PBE predicts that TaNbP2 [Cm] has an E_f of -1.0 eV per atom. rigid-ion Morse (force field) predicts that GeSi3O8 [No. 12] ((001) in-plane biaxial strain of +0.8%) has a total energy per atom referenced to zero strain of 2.017 meV/atom and an average in-plane normal stress (+ tensile, − compressive) of 4.655 GPa.